Calculated properties

Compound, Symmetry, Case, Method, Density of states within about 0.2 eV of the Fermi level [states/eV per atom]
α-Sn, Fd-3m, +1% biaxial strain in the (001) plane, DFT-LDA, 0.085